DFT results

Compound & Symmetry & System & Method & Result \\
\hline
Nb₂Te₉ & P1̄ & temperature: 300, bands: hse06, carriers: holes, doping: 19 & perturbation theory (r2SCAN) & high-frequency dielectric constant ε∞ used in the AMSET calculation 13.4 \\
Ni₃Ge₂ & Pnma & - & DFT (r2SCAN) & modulus of elasticity in shear 73 GPa; tensile modulus 193 GPa \\